Calculated properties

Calculations on the reaction Zn-O + H2O → Zn-OH + H-O of one molecule with one Zn-O bond in amorphous InGaZnO4 (at one 1.97 Å bond picked for a low transition state, with the attacked Zn bonded to 4 O, and the leaving O to 2 Zn and 2 In at angles of 84°, 113° and 166° to the bond, at the transition state) with r2SCAN+rVV10 (remark: a learned potential made the glass; other bonds change too; the attacked bond doesn't fully break) yield a Bader charge of the attacked Zn of 1.32 e, a Bader charge of the leaving O of -1.30 e, a Bader charge of the molecule's O of -1.29 e and a Bader charge of the transferred H of 0.63 e. With HSE06 (partly with r2SCAN force constants) + T-matrix and Boltzmann transport, we obtain for Rh on Si's site in 3C-SiC [F-43m] (charge +1, no free-carrier scattering, 1e20 defects/cm³) (remark: the same calculation in r2SCAN missed its lab check on dopants that give free carriers; the defect's scattering is probably a little low; may not be converged in the phonon mesh; from a small supercell, whose images affect the defect strongly) a reduction of the lattice thermal conductivity at 300 K of 59 % and an added thermal resistivity at 300 K of 2.7 m K/kW. Calculations on H3O⁺-assisted hydrolysis of Si(CH3)2(OH)–OSiH3 (a cluster mimicking low-k organosilica) at the Si–O bond in water (3 further explicit waters, etchant at 1 mol/L, associative path) with LC-ωPBE-D3(BJ)/SMD//B3LYP-D4 (remark: this method missed its lab check; the change with temperature is unreliable; probably too high, as the hydronium must stay beside the bond) yield a log10 of the Eyring rate per bond in s⁻¹ (80 °C, 1 mol/L of etchant) of -4.4 and a log10 of the Eyring rate per bond in s⁻¹ (160 °C, 1 mol/L of etchant) of -3.0. Calculations on H2 adsorbed on a full inhibitor layer of 3-hexyne (bound by hexyne + H* → C6H11*; 3.0 per nm²) on hydroxylated monoclinic ZrO2(-111) with 4.5 bridging OH nm⁻² (1.33 nm² cell) with HSE06-D3(BJ)//r2SCAN+rVV10 (remark: r2SCAN+rVV10 missed its lab check on layers' densities and losses) yield a molecular adsorption energy (negative if bound) of -0.08 eV.